Computed values

Calculations on the (110) surface of ScZrZn2 (Fm-3m) (7.0 Å film) with DFT (LDA) yield a surface energy σ of 1.72 J/m².

With DFT (LDA), we obtain for VMo$_2$C$_2$(11$\bar{2}$0) surface (R$\bar{3}$m) (7.4 Å thin film) a density of states within about 0.2 eV of the Fermi energy of 0.754 states/eV per atom.

Calculations on a N-for-O substitution (N$_\text{O}$) in BaSrHfNbO$_6$ (F$\bar{4}$3m) (substituted fraction x = 1/24) with DFT-HSE06 (remark: doubtful: it includes the strain energy of another functional's geometry) yield a ΔE$_{sub}$ of 2.34 eV.

Calculations on Ba$_4$Ca$_5$Se$_3$Te$_6$ (C2) with DFT-HSE06 yield a density of 4.595 g cm⁻³, a mean nearest-neighbour (NN) spacing of 3.137 Å, a cell parameter a of 8.047 Å, a cell length b of 13.86 Å, a unit-cell parameter c of 11.36 Å and a lattice angle β of the conventional cell of 90.65 deg.

Calculations on a (110) slab of Sr$_2$Au$_2$Bi (film thickness ~14 Å, plane indexed on the ordered lattice, Ca replacing the outermost Sr atoms) with HISS (remark: doubtful) yield a work function φ of 2.98 eV.

Calculations on a neutral vacant In site (Va$_\text{In}$) in BaAgInP$_2$ (C2/m) (calculated in a cell of 30 atoms) with DFT-HSE06 yield a computed largest spacing between adjacent energy levels near the Fermi level of 0.612 eV, a computed highest occupied to lowest unoccupied eigenvalue gap of 0.000 eV, a net μ$_{spin}$ per cell of 1 μB and a largest local magnetic moment (spin contribution) of 0.203 μB.

Calculations on neutral Mg on the Ga site (Mg$_\text{Ga}$) in MgGa$_2$SnO$_6$ (P$\bar{3}$m1) (40 atoms per supercell, pure elements as reference) with PET-OMat-S (machine-learned potential) (remark: doubtful: it relaxed to a cell whose proportions differ from the given one's by over 8%) yield an E$_f$ of 0.04 eV.

With DFT-PBEsol, we obtain for the (100) surface of Pt2Au2Cu3 (P-1) (8.1 Å film) a surface energy σ of 1.75 J/m².